Relaxed structures from a DFT study of N on O's site near the interface of amorphous Al2O3 on amorphous InGaZnO4

They can include metastable forms and reference structures, such as a clean host or a free molecule. Learned potentials proposed many of the starting structures, and made any amorphous part.

A periodic cell (Al104Ga40In40NO315Zn40, net moment 1 μB), relaxed in HSE06:
540
Lattice="11 11 0 -11 11 0 0 0 25.6374" pbc="T T T"
O -3.419 9.461 0.212
O 7.587 9.482 0.193
O 0.267 9.895 0.233
O 0.254 20.902 0.238
Ga -2.69 3.757 0.303
Ga -2.666 14.755 0.279
In 2.597 3.958 0.491
In 2.621 14.921 0.485
O -5.298 7.2 0.647
O 5.714 7.201 0.646
Zn -4.089 11.22 0.655
Zn 6.927 11.232 0.673
Zn -7.465 11.538 0.67
Zn 3.557 11.521 0.665
In -1.593 9.064 1.047
O -1.932 16.33 1.036
In 0.024 17.072 1.029
Ga -5.307 5.311 1.065
O -2.018 5.333 1.079
In -0.043 6.127 1.145
In -7.419 7.519 1.062
In 3.591 7.521 1.072
O 1.395 7.699 1.111
Ga -5.297 16.315 1.077
O 1.366 18.691 1.113
In -1.608 20.065 1.058
O -5.172 14.219 1.165
O 5.835 14.219 1.167
O 3.85 5.402 1.288
O 3.84 16.398 1.272
O -1.915 2.692 1.616
Zn -0.003 2.883 1.62
O -7.686 9.796 1.58
O 3.34 9.791 1.588
O -7.947 13.208 1.631
O 3.066 13.187 1.632
O -1.916 13.705 1.612
Zn -0.003 13.873 1.616
O 0.384 0.95 1.727
O 0.383 11.946 1.725
Zn -9.564 9.635 1.844
Zn 1.461 9.625 1.828
O 0.926 4.473 2.182
O 0.951 15.466 2.153
O -5.207 11.283 2.31
O 5.791 11.288 2.318
O -1.334 7.527 2.519
O -2.198 10.557 2.476
O 8.778 10.61 2.482
Ga -5.19 13.103 2.561
Ga 5.796 13.105 2.565
N -1.561 18.613 2.667
O -4.627 5.567 2.855
Zn -2.56 5.801 2.936
O -4.589 16.565 2.861
Zn -2.527 16.819 2.897
O -6.729 7.695 3.072
O 4.317 7.695 3.084
Ga -0.635 11.282 3.088
Ga 10.36 11.297 3.091
Ga -8.148 13.027 3.433
Ga 2.84 13.015 3.433
Zn -2.161 2.856 3.522
O 0.409 9.717 3.49
In -6.732 9.875 3.455
In 4.275 9.874 3.47
Zn -2.157 13.867 3.523
O 0.409 20.743 3.519
O 1.088 6.717 3.709
O 1.008 17.726 3.701
O -3.832 13.034 3.801
O 7.145 13.055 3.822
Ga -0.241 7.964 3.949
O -6.392 13.668 3.877
O 4.59 13.672 3.878
Ga 1.365 4.871 3.964
Zn -5.98 15.678 3.985
Zn 4.982 15.678 3.976
Ga 1.334 15.879 3.952
Ga -0.292 19.006 4.029
In -3.621 10.902 4.129
O 2.902 11.344 4.127
O -8.081 11.351 4.118
In 7.39 10.912 4.155
O -1.708 4.548 4.266
Zn 2.91 7.105 4.282
In -5 7.322 4.285
In 6.035 7.338 4.317
O 1.626 14.008 4.342
O -1.719 15.562 4.258
Zn 2.841 18.128 4.255
O 1.64 3.002 4.362
O -4.973 9.378 4.385
O 6.031 9.397 4.416
O -0.895 1.463 4.491
O -0.89 12.452 4.481
O 3.192 16.193 4.548
O 3.223 5.165 4.56
O -3.117 6.905 5.002
Zn -9.376 10.202 5.039
Zn 1.609 10.173 5.035
O -8.036 8.829 5.128
O 2.973 8.829 5.129
O -3.139 17.935 5.149
O -2.256 10.074 5.503
O 8.761 10.066 5.523
Ga -5.31 13.4 5.511
Ga 5.704 13.407 5.5
O -4.826 15.197 5.536
O 6.158 15.213 5.524
Zn 0.123 2.969 5.675
O -0.381 8.109 5.74
Zn 0.126 13.954 5.668
O -0.331 19.15 5.831
O 0.86 4.916 5.881
O -4.443 11.868 5.932
O 0.851 15.909 5.873
In -2.769 5.013 5.953
O 6.577 11.883 5.955
In -2.749 16.017 5.972
O -5.95 6.839 6.123
O 5.02 6.834 6.125
In 2.788 4.039 6.376
In 2.784 15.039 6.359
In -1.235 11.542 6.49
In 9.775 11.546 6.501
In -2.355 8.231 6.563
O -6.874 13.319 6.588
O 4.133 13.326 6.576
Zn 0.273 6.544 6.721
O 0.815 10.738 6.725
O -10.165 10.753 6.736
Zn 0.293 17.526 6.749
In -2.321 19.247 6.658
In -7.136 8.294 6.937
In 3.857 8.303 6.945
O -1.27 2.605 7.044
O -1.273 13.604 7.034
Zn -8.276 11.942 7.127
Zn 2.739 11.944 7.112
O 1.486 2.549 7.193
O 1.489 13.54 7.178
O -6.849 10.39 7.297
O 4.149 10.399 7.305
Zn -5.376 5.399 7.386
O -1.617 6.312 7.365
Zn -5.37 16.405 7.388
O -1.577 17.293 7.404
O 1.721 7.704 7.619
O 1.751 18.681 7.623
In -4.637 10.822 7.67
In 6.363 10.833 7.69
O -3.575 4.437 7.784
O -3.945 8.817 7.805
O -3.57 15.442 7.798
O 7.057 8.836 7.853
Ga 0.812 9.318 7.928
Ga 0.812 20.288 7.89
O 3.988 4.495 8.005
O 3.976 15.499 7.993
O -2.568 11.426 8.148
O 8.439 11.428 8.164
In -2.916 13.561 8.512
In 8.085 13.564 8.514
Ga -6.591 13.719 8.56
Ga 4.405 13.727 8.552
O -0.874 20.048 8.641
O -0.872 9.067 8.66
O -4.921 12.893 8.653
O 6.076 12.9 8.656
In 0.24 3.026 8.82
In 0.243 14.021 8.809
Zn -2.45 5.518 9.012
O -6.799 8.33 9.033
O 4.189 8.336 9.038
Zn -2.434 16.506 9.031
O -7.669 12.167 9.116
O 3.324 12.182 9.111
Ga -7.118 10.221 9.188
Ga 3.877 10.231 9.199
O -5.088 6.113 9.278
O 5.904 6.12 9.281
O -9.034 9.766 9.335
O 1.969 9.779 9.356
O -0.039 12.097 9.545
O -0.039 1.103 9.562
O -1.566 3.801 9.638
Zn 2.246 7.602 9.588
In -4.706 8.142 9.642
O -1.56 14.783 9.642
Zn 2.252 18.609 9.592
In 6.282 8.144 9.666
O -5.301 10.386 9.785
O 5.68 10.402 9.807
O 1.659 3.905 10.023
In -1.637 10.924 9.984
In 9.361 10.939 10.005
O 1.659 14.902 10.017
Zn -9.338 11.503 10.14
Zn 1.661 11.523 10.145
O -2.679 7.063 10.227
Ga -1.019 7.912 10.158
O -2.674 18.054 10.235
Ga -1.018 18.907 10.152
Ga 4.691 5.296 10.371
O 0.48 6.93 10.404
O -6.493 14.438 10.374
O 4.51 14.444 10.368
Ga 4.697 16.301 10.376
O 0.484 17.932 10.407
Zn -4.864 12.238 10.556
Zn 6.125 12.262 10.561
O -2.912 12.498 10.593
O 8.08 12.515 10.597
O 3.211 6.43 10.772
O 3.217 17.434 10.772
Ga 2.858 3.025 11.192
Ga 2.862 14.029 11.187
O -1.26 9.378 11.318
O -1.258 20.377 11.311
In 1.188 5.33 11.614
In 1.189 16.33 11.61
In -1.81 2.853 11.741
O -8.828 12.417 11.714
O 2.176 12.424 11.72
In -1.807 13.84 11.739
O -7.622 9.364 11.859
O 3.38 9.362 11.863
O -5.559 5.937 12.034
O 5.437 5.934 12.032
Zn -3.459 6.276 11.976
Ga -6.777 7.523 11.989
Ga 4.218 7.518 11.991
O -5.109 8.489 11.96
O 5.89 8.485 11.955
Zn -3.459 17.267 11.977
O -5.745 12.217 12.242
O 5.247 12.225 12.248
O -0.06 3.699 12.269
O -0.06 14.7 12.263
O -2.89 4.522 12.405
Zn -6.01 10.332 12.418
Zn 4.993 10.335 12.407
O -2.887 15.513 12.402
O 2.838 4.262 12.52
O 2.842 15.268 12.513
O -0.874 1.09 12.793
O -0.866 12.094 12.803
Ga 0.948 1.271 13.067
Ga -1.208 8.939 13.116
Ga 0.956 12.274 13.076
Ga -1.209 19.937 13.112
O -2.704 7.757 13.219
O -2.705 18.756 13.215
Ga -8.715 9.113 13.346
Ga 2.287 9.114 13.349
Zn 4.352 4.897 13.441
O 0.543 8.282 13.438
Zn 4.351 15.902 13.443
O 0.541 19.278 13.435
O 3.265 7.356 13.527
O 3.269 18.359 13.526
O 0.597 5.617 13.656
Ga -5.062 13.036 13.699
Ga 5.936 13.041 13.703
O 0.602 16.612 13.659
Ga -4.316 8.437 13.769
Ga 6.685 8.436 13.767
O -3.212 13.182 13.789
O 7.786 13.186 13.787
O -9.464 10.752 13.927
O 1.543 10.755 13.932
O -5.125 14.838 14.03
O 5.873 14.843 14.033
Al 0.058 14.998 14.046
Al 0.062 4 14.056
Al -3.245 4.059 14.068
O -4.756 10.185 14.081
O 6.244 10.184 14.076
Al -3.243 15.054 14.066
O 1.016 2.54 14.343
O 1.023 13.55 14.346
O -1.512 9.936 14.608
O 9.488 9.936 14.602
Al 0.653 6.984 14.664
Al 0.652 17.982 14.664
O -1.553 3.819 14.848
In -1.694 12.065 14.797
In 9.306 12.067 14.791
O -1.55 14.817 14.848
O -3.525 5.578 15.049
O -3.523 16.574 15.046
O -7.887 9.232 15.121
O 3.115 9.229 15.123
O -5.251 7.606 15.229
O 5.749 7.603 15.225
Al -7.35 7.509 15.338
Al 3.65 7.505 15.337
O 4.134 5.697 15.358
O -5.681 12.449 15.382
O 5.32 12.45 15.384
O 4.134 16.701 15.358
O -0.794 7.236 15.618
O -0.796 18.235 15.616
Al -9.05 10.44 15.667
Al 1.956 10.439 15.673
Al -4.814 10.93 15.679
Al 6.186 10.929 15.676
Al -5.164 5.685 15.831
O 1.981 6.774 15.759
Al -5.163 16.681 15.827
O 1.981 17.776 15.758
O 3.082 3.406 15.851
O 3.083 14.409 15.854
Al 1.413 2.529 16.092
O 0.676 4.27 16.117
Al 2.459 5.051 16.101
Al -2.357 6.492 16.066
Al -1.164 8.972 16.065
Al 1.416 13.531 16.096
O 0.677 15.27 16.139
Al 2.46 16.054 16.102
Al -2.359 17.49 16.066
Al -1.165 19.971 16.059
O -3.175 11.316 16.227
O 7.825 11.317 16.221
O -8.753 12.002 16.321
O 2.25 12.004 16.322
O -2.805 8.246 16.377
O 8.194 8.247 16.372
O 0.471 9.663 16.383
Al -6.396 13.76 16.422
Al 4.605 13.762 16.424
O 0.469 20.663 16.383
O -0.466 1.877 16.459
O -0.463 12.875 16.459
Al -1.166 3.579 16.666
Al -1.161 14.577 16.667
O 5.537 9.748 16.8
O -5.462 9.75 16.804
O -5.244 15.097 16.783
O 5.755 15.1 16.785
Al -4.485 8.215 16.936
Al 6.515 8.213 16.932
O -2.064 5.144 17.205
O -2.914 13.807 17.247
O 8.084 13.81 17.246
O -2.063 16.141 17.204
O -7.033 7.667 17.3
O 3.968 7.664 17.3
O -4.338 6.388 17.368
O -4.335 17.386 17.362
Al -3.708 4.322 17.625
Al -3.708 15.318 17.624
O -8.269 10.164 17.703
O 2.732 10.163 17.699
Al 4.195 9.31 17.848
Al -3.096 12.153 17.779
Al 7.904 12.154 17.774
O 2.528 5.215 17.871
Al -6.806 9.313 17.851
O -6.7 12.931 17.936
O 4.302 12.933 17.937
O 2.532 16.219 17.871
O 1.542 2.58 18.069
Al 0.987 9.58 18.092
O 1.543 13.576 18.073
Al 0.987 20.582 18.092
Al -8.363 12.056 18.151
Al 2.639 12.055 18.152
Al 2.738 6.879 18.338
Al 2.739 17.882 18.34
O -0.676 3.515 18.501
O -0.675 14.512 18.503
Al -0.109 1.794 18.643
Al 1.151 4.309 18.634
O 1.38 7.948 18.575
O -0.805 9.091 18.57
O 6.493 11.536 18.648
Al -0.107 12.79 18.647
Al 1.151 15.31 18.622
O 1.378 18.949 18.576
O -0.805 20.094 18.571
O -4.268 8.491 18.72
O 6.73 8.488 18.715
O -4.508 11.537 18.654
O -10.129 11.208 18.834
O 0.873 11.202 18.837
O -1.669 11.811 18.754
O 9.33 11.815 18.751
O 0.12 5.75 18.899
O 0.12 16.75 18.901
Al -3.794 6.781 19.149
Al -3.795 17.779 19.146
Al -1.539 5.05 19.212
Al -1.54 16.049 19.207
O -3.534 4.744 19.334
O -2.056 6.834 19.334
Al -0.303 7.438 19.283
O -3.536 15.743 19.332
O -2.057 17.833 19.326
Al -0.306 18.44 19.28
Al -5.879 12.511 19.475
Al 5.125 12.51 19.473
O 4.552 9.35 19.633
O -6.448 9.352 19.636
Al -1.514 10.303 19.656
Al 9.486 10.307 19.653
Al -4.618 9.968 19.793
Al 6.383 9.965 19.789
O 3.471 6.74 19.947
O -7.659 11.889 19.891
O 3.343 11.888 19.89
O 3.472 17.743 19.948
O 1.878 4.247 20.345
O 1.887 15.243 20.332
O 0.454 1.92 20.446
O -5.042 6.39 20.36
O 5.958 6.389 20.358
O 0.454 12.909 20.449
O -3.003 10.17 20.504
O 7.997 10.169 20.499
O -5.015 13.806 20.458
O 5.991 13.803 20.456
Al -6.149 7.767 20.741
Al 4.852 7.766 20.738
Al -10.026 11.205 20.717
Al 0.974 11.195 20.722
Al -4.842 15.626 20.793
Al 6.16 15.624 20.79
O -1.23 4.708 20.942
O -8.936 9.761 20.851
O 2.071 9.757 20.857
Al -7.247 10.472 20.944
Al 3.759 10.472 20.943
O -5.428 11.356 20.884
O 5.574 11.354 20.878
O -1.237 15.709 20.936
O 0.11 7.475 21.009
Al 2.954 16.474 21.05
O 0.1 18.48 21.008
Al 2.954 5.476 21.054
O -0.556 10.37 21.087
O -0.558 21.383 21.084
Al 1.304 3.003 21.474
O -4.8 8.79 21.457
O 6.204 8.787 21.451
Al 1.316 13.997 21.456
O 4.379 4.574 21.64
O 4.379 15.571 21.638
Al 0.061 5.778 21.805
Al 1.668 8.167 21.773
Al -4.403 12.665 21.812
Al 6.607 12.66 21.812
Al 0.056 16.776 21.795
Al 1.66 19.173 21.765
O -7.387 8.244 22.006
O 3.62 8.234 22.007
Al -3.405 9.618 22.13
Al 7.597 9.618 22.126
O 1.823 17.28 22.138
O 1.829 6.279 22.15
O -2.739 13.338 22.242
O 8.268 13.346 22.248
O -3.811 4.853 22.308
O -3.81 15.848 22.312
Al -2.123 4.201 22.392
Al -2.123 15.191 22.385
O -10.002 11.479 22.528
O 0.999 11.463 22.536
O 2.693 13.45 22.501
O -8.307 13.46 22.507
O 0.439 3.976 22.633
O 0.436 14.964 22.606
O -7.138 10.936 22.752
O 3.87 10.933 22.751
Al -0.391 10.232 22.87
Al -6.851 14.366 22.914
Al 4.153 14.354 22.905
Al -0.392 21.248 22.865
O -1.941 9.069 22.982
O 9.065 9.075 22.976
O -4.002 11.105 23.006
O 6.999 11.105 22.996
O -1.211 5.936 23.083
O -5.39 13.387 23.128
O 5.617 13.385 23.121
O -1.21 16.931 23.078
O 0.768 8.85 23.274
Al 2.469 11.844 23.304
Al -8.536 11.854 23.304
O 0.771 19.87 23.267
O 5.048 6.447 23.617
O -5.964 6.456 23.613
Al -6.856 7.918 23.633
Al 4.156 7.909 23.632
Al -4.419 5.758 23.711
Al -5.65 10.838 23.718
Al 5.359 10.835 23.719
Al -4.404 16.76 23.719
Al -1.708 18.46 23.741
Al -1.715 7.458 23.754
Al -2.31 12.701 23.855
Al 8.702 12.725 23.865
O -1.684 3.543 24.2
O -3.414 7.162 24.183
O -5.638 9.134 24.239
O 5.37 9.13 24.234
O -1.013 11.513 24.174
O 9.992 11.528 24.174
O -1.673 14.524 24.184
O -3.404 18.169 24.183
Al 0.106 3.917 24.324
Al 0.123 14.875 24.294
O -6.927 14.48 24.679
O 4.078 14.464 24.67
O 2.841 8.046 24.764
O 2.826 19.053 24.769
Al 1.05 8.385 25.007
O -8.867 11.519 24.959
O 2.145 11.515 24.962
Al -5.287 13.63 25.024
Al 5.723 13.634 25.017
Al 1.038 19.414 25
O -4.3 4.618 25.107
O -4.267 15.63 25.125
O 1.007 5.116 25.218
O -0.729 7.655 25.22
Al -4.443 8.217 25.18
Al 6.566 8.224 25.18
O -5.812 11.804 25.213
O 5.201 11.804 25.212
O -3.496 12.953 25.173
O 7.508 12.959 25.177
O 1.067 16.071 25.152
O -0.709 18.648 25.199
O 0.567 2.556 25.331
O 0.567 13.536 25.328
Al 0.427 0.734 25.495
Al 0.434 11.718 25.492
